DFT results

crystal; symmetry; functional; volume [Å³ per atom]
Pb2IrRhN2; Pmmm; rMS-RPBEl; 18.9
V₃Ru; Pm3̄n; rMS-RPBEl; 13.4